DFT results

HSE06 predicts that Pb substituting for Sn in LaAg2Sn (P63/mmc) (1 in 8) has a density of states within about 0.4 eV of the Fermi level of 0.528 states/eV per atom.
PBEsol+DMFT gives cubic MoNaF₆ (Fm-3m) a largest lasting moment of a d shell in the paramagnet of 0.900 μB and a largest instantaneous moment of a d shell of 1.480 μB.
optB86b-vdW predicts that tetragonal Al₄GaBa₂Si₃ (P-4m2) has a density of states within about 0.4 eV of the Fermi level of 0.370 states/eV per atom.
HSE06 predicts that beta-WB(100) (9.5 Å film) has a work function of 4.8 eV.
HSE06 predicts that tetragonal CdBeO₂(110) (I-42d) (9.8 Å film) has a surface energy of 0.9 J/m².
BEEF-vdW gives Pd2Ni2AgIn5 (P3m1) a density of states within about 0.4 eV of the Fermi level of 0.468 states/eV per atom.
HSE06 gives Ni_Pt (5-fold site) in tetragonal Ga₄Pt₃Sr (P4/mmm) (8.33% Ni) a density of states within about 0.4 eV of the Fermi level of 0.329 states/eV per atom.
rMS-RPBEl predicts that In5As2Sb3 (Imm2) (remark: doubtful: it includes the strain energy of another functional's geometry) has a formation energy of -0.1 eV per atom.